Computed values

compound & system & method & remark & result \\
\hline
bare molybdenum(110) & reaction SiH3(NiPr2) → SiH2(NiPr2)* + H* (SiH3(NiPr2) = (diisopropylamino)silane) at a full inhibitor layer of (dimethylamino)trimethylsilane (bound by SiMe3(NMe2) → SiC5H14N* + ½ H2; 2.0 per nm²), less one molecule per cell,, supercell area 1.54 nm², p$_{gas}$ = 10 Pa & transition-state theory on optB88-vdW//r2SCAN+rVV10 & not checked against measurements; an upper limit; with estimated vibrations & log10 of the reaction probability per collision (250 °C) 0.0 \\
bare TiN(100) slab & reaction [C2H3O2]* + Mo(C6H6)2 → [C2H3O2]Mo(C6H6)* + C6H6 at a full inhibitor layer of acetic acid (bound by AcOH → C2H3O2* + ½ H2; 5.6 per nm²), less one molecule per cell,, supercell area 1.78 nm², p$_{gas}$ = 10 Pa & transition-state theory on r2SCAN+rVV10 & not checked against measurements; a structure isn't fully relaxed; from a constrained structure, not a true saddle; with estimated vibrations & log10 of the reaction probability per collision (250 °C) -29.0 \\
bare Ru(0001) & reaction MoO2Cl2 → MoO2Cl* + Cl* at a full inhibitor layer of aniline (bound by aniline → C6H6N* + ½ H2; 1.9 per nm²), less one molecule per cell,, 1.57 nm² cell, gas at 10 Pa & transition-state theory on rev-vdW-DF2//r2SCAN+rVV10 & not checked against measurements; an upper limit; with estimated vibrations & log10 of the reaction probability per collision (400 °C) 0.0 \\
amorphous HfO$_2$ film surface with an areal OH density of 6.7/nm² & reaction [C2H5O]* + Hf(OtBu)4 → OtBu* + [C2H5O]Hf(OtBu)3 (Hf(OtBu)4 = tetrakis(tert-butoxo)hafnium) at a full inhibitor layer of ethanol (bound by EtOH + OH* → C2H5O* + H2O; 5.9 per nm²), supercell area 1.19 nm², p$_{gas}$ = 10 Pa & transition-state theory on rev-vdW-DF2//r2SCAN+rVV10 & not checked against measurements; from a constrained structure, not a true saddle; one patch of a glass that a learned potential made; the constraint may raise the top; with estimated vibrations & log10 of the reaction probability per collision (250 °C) -33.6 \\
amorphous SiO$_2$ film surface with an areal OH density of 4.1/nm² & reaction O-H* + SiMe2(nOct)(NMe2) → O-SiMe2(nOct)* + HNMe2 (SiMe2(nOct)(NMe2) = (dimethylamino)dimethyl(octyl)silane), supercell area 2.90 nm², p$_{gas}$ = 10 Pa & transition-state theory on ωB97M-V//r2SCAN+rVV10 & r2SCAN+rVV10 missed its lab check on sticking probabilities; a lower path may exist; no saddle was found; one patch of a glass that a learned potential made; the slab has a lower form & log10 of the reaction probability per collision (250 °C) -2.3 \\
amorphous Al$_2$O$_3$ film surface with an areal OH density of 7.2/nm² & reaction OH* + OctPO3H2 → C8H18O3P* + H2O (OctPO3H2 = octylphosphonic acid), supercell area 2.22 nm², p$_{gas}$ = 10 Pa & transition-state theory on HSE06-D3(BJ)//r2SCAN+rVV10 & r2SCAN+rVV10 missed its lab check on sticking probabilities; no saddle was found; one patch of a glass that a learned potential made; the path is probably at a poor site; the slab has a lower form; with estimated vibrations & log10 of the reaction probability per collision (250 °C) 0.0 \\
the gas-phase oxidative addition CuCp + Si2H6 → Cu(SiH3)2Cp & - & transition-state theory with Eckart tunneling on ωB97M-V//ωB97X-D3(BJ) & this method missed its lab check on rates; in ωB97M-V at 300 °C it's limited by collisions, so only an upper bound; overstated, as the saddle lies below the reactants; may be far slower at low pressure & log10 of the reaction probability per collision (100 °C, high-pressure limit) 0.0; log10 of the reaction probability per collision (200 °C, high-pressure limit) 0.0; log10 of the reaction probability per collision (300 °C, high-pressure limit) 0.0; log10 of the reaction probability per collision (400 °C, high-pressure limit) 0.0 \\
bare W(110) & reaction SiH(NMe2)3 → Si(NMe2)3* + H* (SiH(NMe2)3 = tris(dimethylamino)silane) at a full inhibitor layer of butanethiol (bound by BuSH → C4H9* + S* + ½ H2; 2.7 per nm²), less one molecule per cell,, 1.48 nm² cell, gas at 10 Pa & transition-state theory on r2SCAN+rVV10 & not checked against measurements; the inhibitors move aside, over an unknown barrier; with estimated vibrations & log10 of the reaction probability per collision (250 °C) 0.0 \\
β-Si3N4(0001) with 6.0 OH and 6.0 NH per nm² & reaction O-H* + Hf(NEtMe)4 → O-Hf(NEtMe)3* + HNEtMe (Hf(NEtMe)4 = tetrakis(ethylmethylamido)hafnium), 1.50 nm² cell, gas at 10 Pa & transition-state theory on ωB97M-V//r2SCAN+rVV10 & r2SCAN+rVV10 missed its lab check on sticking probabilities; an upper limit; no saddle was found; the slab has a lower form & log10 of the reaction probability per collision (250 °C) 0.0 \\
gas-phase reaction Si(CH3)3(NHSi(CH3)3) + HOSiH2OSiH2OH → Si(CH3)3(OSiH2OSiH2OH) + Si(CH3)3(NH2) & second reactant: a molecular model of a pair of neighbouring silanols; surface modeled: silica & transition-state theory with Eckart tunneling on ωB97M-V//ωB97X-D3(BJ) & not checked against measurements; a proton relay through the neighboring OH wasn't searched, and can be far lower & log10 of the reaction probability per collision (100 °C, high-pressure limit) -16.0; log10 of the reaction probability per collision (200 °C, high-pressure limit) -14.5; log10 of the reaction probability per collision (300 °C, high-pressure limit) -13.5; log10 of the reaction probability per collision (400 °C, high-pressure limit) -12.8 \\
gas-phase oxidative addition of HCl to Ir(CH$_2$CHCH$_2$)(CO)$_2$ to form IrH(CH$_2$CHCH$_2$)Cl(CO)$_2$ & - & transition-state theory with Eckart tunneling on ωB97M-V//ωB97X-D3(BJ) & this method missed its lab check on rates; may be far slower at low pressure & log10 of the reaction probability per collision (100 °C, high-pressure limit) -9.6; log10 of the reaction probability per collision (200 °C, high-pressure limit) -8.4; log10 of the reaction probability per collision (300 °C, high-pressure limit) -7.6; log10 of the reaction probability per collision (400 °C, high-pressure limit) -7.1 \\
bimolecular gas-phase exchange SiH$_3$N(CH$_3$)$_2$ + BCl$_3$ → SiH$_2$ClN(CH$_3$)$_2$ + BHCl$_2$ & - & transition-state theory with Eckart tunneling on ωB97M-V//ωB97X-D3(BJ) & not checked against measurements & log10 of the reaction probability per collision (100 °C, high-pressure limit) -11.9; log10 of the reaction probability per collision (200 °C, high-pressure limit) -10.6; log10 of the reaction probability per collision (300 °C, high-pressure limit) -9.8; log10 of the reaction probability per collision (400 °C, high-pressure limit) -9.2 \\